Calculated properties

A C atom (bonded to 3 H and C; C-C 1.48 Å) of intact adsorbed acetylacetone (enol) on pristine (0001) facet of β-phase Si₃N₄ (adsorbed at a surface density of 0.67 × 10¹⁴ per cm²) was studied in HSE06 ΔSCF on r2SCAN+rVV10 geometries (remark: not checked against measurements; the surface is metastable, as it has a lower form; at best metastable, as a reacted form is lower), where its C 1s BE shift from Hacac vapor (reference atom: C bonded to 3 H and C, heavy-neighbor distance 1.50 Å) equals 0.75 eV.

Within RPBE//rev-vdW-DF2, SiH₃F/C54-TiSi₂(111) (Si-terminated) (remark: the same calculation in rev-vdW-DF2 missed its lab check; some starts fell apart, so it may be short-lived) is found to have a surface binding energy of the adsorbate, Eb (negative if bound) of 0.09 eV and a reaction energy to form it from the gases HF, SiH₄ and H₂ of -0.89 eV.

The band of the bend of SiH bonded to three C (2 modes per cell) at the reacting site before the step SiH2(g) + H* → SiH3* (at a surface Si atom at a step's edge; with very narrow terraces) on hydrogen-covered (0001̄) face of 4H-SiC with bilayer-height steps (in-plane cell area of 2.6 nm²) was studied in PBEsol (remark: not checked against measurements; less sure, as it couples to atoms that were held; rough, from few k-points), where its sum of the two in-plane components of the infrared intensity per cell equals 430 km/mol.

the gas-phase reaction Mg(NiPr2)2 → Mg(NiPr2) + NiPr2 was studied in a collision-limit estimate on ωB97M(2)//PBE0-D3(BJ) (remark: not checked against measurements), where its log₁₀ of the upper-bound high-pressure-limit rate coefficient in s⁻¹ at 200 °C equals -13.0, its log₁₀ of the upper-bound high-pressure-limit rate coefficient in s⁻¹ at 300 °C equals -7.1 and its log₁₀ of the upper-bound high-pressure-limit rate coefficient in s⁻¹ at 400 °C equals -3.0.

the aqueous conversion of [Zn(CH3O3S)(H2O)5]⁺ (octahedral, singlet, ligand bound by 1 sulfuryl O) to [Zn(CH3O3S)(H2O)4]⁺ (trigonal bipyramidal, singlet, ligand bound by 1 sulfuryl O) (balanced by liquid water; ligand, in any protonation state: methanesulfonate) was studied in ωB97M-V/SMD//B3LYP-D4 with no outer waters (remark: not checked against measurements), where its ΔG⦵ at 25 °C equals 9.9 kJ mol⁻¹.

The bound vacancy–iodine pair in Cu (Fm3̄m) (I coordinated by 12 Cu, vacancy formation energy included, I from HI releasing H₂) was studied in RPBE on rescaled r2SCAN geometries (remark: not checked against measurements), where its dissolution energy neglecting zero-point vibrations equals 2.87 eV and its heat of solution with the ZPE correction calculated in r2SCAN equals 2.89 eV.

Within r2SCAN+rVV10//rev-vdW-DF2, Ti₇Br₁₆ (Pnnm) (remark: has imaginary modes; open d shells are described poorly without a U; only collinear orders in a small cell were searched) is found to have a M_tot per f.u. of 0.00 μ_B and a largest atom-resolved magnetic moment of 1.61 μ_B.

Au on Se's site in free-standing monolayer InSe was studied in r2SCAN+rVV10 (remark: a lower bound, as the guest's own compounds aren't counted; not checked against measurements), where its E_f (q = 0, In-rich, μ_Au = μ(fcc Au)) equals 1.82 eV and its E_f (q = 0, Se-rich, μ_Au = μ(fcc Au)) equals 3.02 eV.